Simulation summary

formula	case	theory	Hirshfeld spin population on the lone H on the central Ru	Hirshfeld spin population on the carbonyl ligand
gaseous RuCpH(CO)⁻	doublet, anion of: carbonyl(cyclopentadienyl)hydridoruthenium	ωB97X-D3(BJ)	0.02	0.08